| crystal | symmetry | theory | result |
|---|---|---|---|
| PrNi2Si2 | I4/mmm | DFT (r2SCAN) | ρ$_{ph}$(300 K) along the most conductive axis 13.62 μΩ·cm; ratio of the largest to the smallest principal resistivity 1.76; phonon-limited resistivity at 77 K from the Ziman formula (r2SCAN) 2.89 μΩ·cm; phonon-limited temperature coefficient of resistivity α (r2SCAN, 300 K) 0.37 % per K; r2SCAN Drude scattering time τ at 300 K 10.7 fs; plasma energy ħω_p (r2SCAN) 4.89 eV |
| β1-PdZn | - | DFT (r2SCAN) | ρ$_{ph}$(300 K) along the most conductive axis 2.70 μΩ·cm; ratio of the largest to the smallest principal resistivity 1.85; phonon-limited resistivity at 77 K from the Ziman formula (r2SCAN) 0.71 μΩ·cm; phonon-limited temperature coefficient of resistivity α (r2SCAN, 300 K) 0.35 % per K; r2SCAN Drude scattering time τ at 300 K 22.8 fs; plasma energy ħω_p (r2SCAN) 7.43 eV |
| CaPdH2 | P4/mmm | DFT-PBEsol | ρ$_{ph}$(300 K) along the most conductive axis 6.10 μΩ·cm; ratio of the largest to the smallest principal resistivity 2.46; phonon contribution to the electrical resistivity at 77 K (Ziman formula) 0.89 μΩ·cm; phonon-limited (1/ρ)(dρ/dT) at T = 300 K 0.55 % per K; Drude scattering time τ at 300 K 18.0 fs; plasma frequency (PBEsol) 5.98 eV |
| CsLa$_2$Te$_3$ | P$\bar{3}$m1 | DFT-PBEsol | ρ$_{ph}$(300 K) along the most conductive axis 53.81 μΩ·cm; ratio of the largest to the smallest principal resistivity 15.78; 300 K nanowire resistivity for a square cross section 8 nm on a side 78.3 μΩ·cm |
| LiLaSb2 | I4/mmm | DFT-PBEsol | ρ$_{ph}$(300 K) along the most conductive axis 25.64 μΩ·cm; ratio of the largest to the smallest principal resistivity 11.99; phonon contribution to the electrical resistivity at 77 K (Ziman formula) 7.43 μΩ·cm; phonon-limited (1/ρ)(dρ/dT) at T = 300 K 0.348 % per K; Drude scattering time τ at 300 K 11.0 fs; plasma frequency (PBEsol) 3.47 eV |
| Pd3Hg2S2 | R-3m | DFT-PBEsol | ρ$_{ph}$(300 K) along the most conductive axis 20.07 μΩ·cm; ratio of the largest to the smallest principal resistivity 1.94 |
| KAlSn | P4/nmm | DFT (r2SCAN) | ρ$_{ph}$(300 K) along the most conductive axis 39.95 μΩ·cm; ratio of the largest to the smallest principal resistivity 265.45; phonon-limited resistivity at 77 K from the Ziman formula (r2SCAN) 11.92 μΩ·cm; phonon-limited temperature coefficient of resistivity α (r2SCAN, 300 K) 0.35 % per K; r2SCAN Drude scattering time τ at 300 K 10.5 fs; plasma energy ħω_p (r2SCAN) 2.78 eV |
| BaIr$_2$Al$_9$ | P6/mmm | DFT-PBEsol | ρ$_{ph}$(300 K) along the most conductive axis 15.95 μΩ·cm; ratio of the largest to the smallest principal resistivity 1.82; phonon contribution to the electrical resistivity at 77 K (Ziman formula) 3.62 μΩ·cm; phonon-limited (1/ρ)(dρ/dT) at T = 300 K 0.37 % per K; Drude scattering time τ at 300 K 21.3 fs; plasma frequency (PBEsol) 3.18 eV |
| CaZn$_2$Al$_2$ | I4/mmm | DFT-PBEsol | ρ$_{ph}$(300 K) along the most conductive axis 7.74 μΩ·cm; ratio of the largest to the smallest principal resistivity 1.26; 300 K nanowire resistivity for a square cross section 8 nm on a side 20.0 μΩ·cm |
| Nb$_6$SnSb | Pm$\bar{3}$ | DFT-PBEsol | ρ$_{ph}$(300 K) along the most conductive axis 140.57 μΩ·cm; ratio of the largest to the smallest principal resistivity 1.00; 300 K nanowire resistivity for a square cross section 8 nm on a side 154.7 μΩ·cm |
| Ca$_3$N | P$\bar{3}$m1 | DFT-PBEsol | ρ$_{ph}$(300 K) along the most conductive axis 6.94 μΩ·cm; ratio of the largest to the smallest principal resistivity 28.18; phonon contribution to the electrical resistivity at 77 K (Ziman formula) 1.39 μΩ·cm; phonon-limited (1/ρ)(dρ/dT) at T = 300 K 0.38 % per K; Drude scattering time τ at 300 K 78.6 fs; plasma frequency (PBEsol) 2.47 eV |
| SrSnP | P4/nmm | DFT-PBEsol | ρ$_{ph}$(300 K) along the most conductive axis 26.04 μΩ·cm; ratio of the largest to the smallest principal resistivity 4.76; phonon contribution to the electrical resistivity at 77 K (Ziman formula) 7.42 μΩ·cm; phonon-limited (1/ρ)(dρ/dT) at T = 300 K 0.35 % per K; Drude scattering time τ at 300 K 8.1 fs; plasma frequency (PBEsol) 4.13 eV |
| BaPd2P2 | P4/mmm | DFT-PBEsol | ρ$_{ph}$(300 K) along the most conductive axis 17.35 μΩ·cm; ratio of the largest to the smallest principal resistivity 3.09; phonon contribution to the electrical resistivity at 77 K (Ziman formula) 3.69 μΩ·cm; phonon-limited (1/ρ)(dρ/dT) at T = 300 K 0.37 % per K; Drude scattering time τ at 300 K 12.2 fs; plasma frequency (PBEsol) 4.23 eV |
| LiBaAuSbAs | P4/nmm | DFT-PBEsol | ρ$_{ph}$(300 K) along the most conductive axis 21.80 μΩ·cm; ratio of the largest to the smallest principal resistivity 16.72; phonon contribution to the electrical resistivity at 77 K (Ziman formula) 6.70 μΩ·cm; phonon-limited (1/ρ)(dρ/dT) at T = 300 K 0.35 % per K; Drude scattering time τ at 300 K 10.2 fs; plasma frequency (PBEsol) 3.90 eV |
| Ni$_3$CdInS$_2$ | R$\bar{3}$m | DFT-PBEsol | ρ$_{ph}$(300 K) along the most conductive axis 15.09 μΩ·cm; ratio of the largest to the smallest principal resistivity 2.04; phonon contribution to the electrical resistivity at 77 K (Ziman formula) 2.74 μΩ·cm; phonon-limited (1/ρ)(dρ/dT) at T = 300 K 0.38 % per K; Drude scattering time τ at 300 K 21.2 fs; plasma frequency (PBEsol) 3.56 eV |
| YNi2SiP | I4mm | DFT-PBEsol | ρ$_{ph}$(300 K) along the most conductive axis 8.44 μΩ·cm; ratio of the largest to the smallest principal resistivity 2.00; phonon contribution to the electrical resistivity at 77 K (Ziman formula) 1.52 μΩ·cm; phonon-limited (1/ρ)(dρ/dT) at T = 300 K 0.39 % per K; Drude scattering time τ at 300 K 18.1 fs; plasma frequency (PBEsol) 4.62 eV |
| Ti$_4$ZnInC$_2$ | P$\bar{6}$m2 | DFT-PBEsol | ρ$_{ph}$(300 K) along the most conductive axis 18.66 μΩ·cm; ratio of the largest to the smallest principal resistivity 7.65; phonon contribution to the electrical resistivity at 77 K (Ziman formula) 4.41 μΩ·cm; phonon-limited (1/ρ)(dρ/dT) at T = 300 K 0.38 % per K; Drude scattering time τ at 300 K 12.8 fs; plasma frequency (PBEsol) 3.82 eV |
| Ti3Mo2Zn | P-3m1 | DFT-PBEsol | ρ$_{ph}$(300 K) along the most conductive axis 45.25 μΩ·cm; ratio of the largest to the smallest principal resistivity 1.14; phonon contribution to the electrical resistivity at 77 K (Ziman formula) 6.17 μΩ·cm; phonon-limited (1/ρ)(dρ/dT) at T = 300 K 0.37 % per K; Drude scattering time τ at 300 K 8.0 fs; plasma frequency (PBEsol) 3.61 eV |
| LaTcSi | P4/nmm | DFT-PBEsol | ρ$_{ph}$(300 K) along the most conductive axis 66.21 μΩ·cm; ratio of the largest to the smallest principal resistivity 1.36; phonon contribution to the electrical resistivity at 77 K (Ziman formula) 13.95 μΩ·cm; phonon-limited (1/ρ)(dρ/dT) at T = 300 K 0.35 % per K; Drude scattering time τ at 300 K 8.7 fs; plasma frequency (PBEsol) 2.78 eV |
| LaRuSi | P4/nmm | DFT (r2SCAN) | ρ$_{ph}$(300 K) along the most conductive axis 44.62 μΩ·cm |
| KSr2Cu | P-3m1 | DFT-PBEsol | ρ$_{ph}$(300 K) along the most conductive axis 12.29 μΩ·cm; ratio of the largest to the smallest principal resistivity 1.40; phonon contribution to the electrical resistivity at 77 K (Ziman formula) 3.22 μΩ·cm; phonon-limited (1/ρ)(dρ/dT) at T = 300 K 0.34 % per K; Drude scattering time τ at 300 K 34.0 fs; plasma frequency (PBEsol) 3.08 eV |
| ThPtSi | I41md | DFT (r2SCAN) | ρ$_{ph}$(300 K) along the most conductive axis 87.12 μΩ·cm |
| ScCu2Si2 | I4/mmm | DFT-PBEsol | ρ$_{ph}$(300 K) along the most conductive axis 9.44 μΩ·cm; ratio of the largest to the smallest principal resistivity 1.12; phonon contribution to the electrical resistivity at 77 K (Ziman formula) 1.11 μΩ·cm; phonon-limited (1/ρ)(dρ/dT) at T = 300 K 0.39 % per K; Drude scattering time τ at 300 K 25.1 fs; plasma frequency (PBEsol) 4.46 eV |
| LaMg$_2$P$_2$ | P$\bar{3}$m1 | DFT-PBEsol | ρ$_{ph}$(300 K) along the most conductive axis 23.48 μΩ·cm; ratio of the largest to the smallest principal resistivity 20.12; phonon contribution to the electrical resistivity at 77 K (Ziman formula) 5.49 μΩ·cm; phonon-limited (1/ρ)(dρ/dT) at T = 300 K 0.37 % per K; Drude scattering time τ at 300 K 11.6 fs; plasma frequency (PBEsol) 3.50 eV |
| Ti$_2$Ir$_2$AlB$_2$ | Cmmm | DFT-PBEsol | ρ$_{ph}$(300 K) along the most conductive axis 5.58 μΩ·cm; ratio of the largest to the smallest principal resistivity 32.74; 300 K nanowire resistivity for a square cross section 8 nm on a side 8.5 μΩ·cm |
| tantalum phosphide (TaP) | P$\bar{6}$m2 | DFT (r2SCAN) | ρ$_{ph}$(300 K) along the most conductive axis 12.19 μΩ·cm; ratio of the largest to the smallest principal resistivity 2.33; phonon-limited resistivity at 77 K from the Ziman formula (r2SCAN) 2.23 μΩ·cm; phonon-limited temperature coefficient of resistivity α (r2SCAN, 300 K) 0.405 % per K; r2SCAN Drude scattering time τ at 300 K 53.5 fs; plasma energy ħω_p (r2SCAN) 2.15 eV |
| RhAuBi2 | P-3m1 | DFT (r2SCAN) | ρ$_{ph}$(300 K) along the most conductive axis 17.74 μΩ·cm; ratio of the largest to the smallest principal resistivity 1.98; phonon-limited resistivity at 77 K from the Ziman formula (r2SCAN) 4.66 μΩ·cm; phonon-limited temperature coefficient of resistivity α (r2SCAN, 300 K) 0.34 % per K; r2SCAN Drude scattering time τ at 300 K 6.5 fs; plasma energy ħω_p (r2SCAN) 5.95 eV |
| Hf$_2$CS MAX phase | - | DFT-PBEsol | ρ$_{ph}$(300 K) along the most conductive axis 10.43 μΩ·cm; ratio of the largest to the smallest principal resistivity 1.74; 300 K nanowire resistivity for a square cross section 8 nm on a side 35.1 μΩ·cm |
| LiNiAlSi | F$\bar{4}$3m | DFT-PBEsol | ρ$_{ph}$(300 K) along the most conductive axis 14.82 μΩ·cm; ratio of the largest to the smallest principal resistivity 1.00; phonon contribution to the electrical resistivity at 77 K (Ziman formula) 2.00 μΩ·cm; phonon-limited (1/ρ)(dρ/dT) at T = 300 K 0.38 % per K; Drude scattering time τ at 300 K 18.2 fs; plasma frequency (PBEsol) 4.26 eV |
| LaGeBi | Cmcm | DFT-PBEsol | ρ$_{ph}$(300 K) along the most conductive axis 10.86 μΩ·cm; ratio of the largest to the smallest principal resistivity 7.64; 300 K nanowire resistivity for a square cross section 8 nm on a side 29.4 μΩ·cm |
| Ti$_3$InB | Pm$\bar{3}$m | DFT-PBEsol | ρ$_{ph}$(300 K) along the most conductive axis 51.55 μΩ·cm; ratio of the largest to the smallest principal resistivity 1.00; phonon contribution to the electrical resistivity at 77 K (Ziman formula) 7.33 μΩ·cm; phonon-limited (1/ρ)(dρ/dT) at T = 300 K 0.38 % per K; Drude scattering time τ at 300 K 10.1 fs; plasma frequency (PBEsol) 3.07 eV |
| LaMg$_2$As$_2$ | P$\bar{3}$m1 | DFT-PBEsol | ρ$_{ph}$(300 K) along the most conductive axis 28.80 μΩ·cm; ratio of the largest to the smallest principal resistivity 14.30; phonon contribution to the electrical resistivity at 77 K (Ziman formula) 7.85 μΩ·cm; phonon-limited (1/ρ)(dρ/dT) at T = 300 K 0.35 % per K; Drude scattering time τ at 300 K 10.2 fs; plasma frequency (PBEsol) 3.39 eV |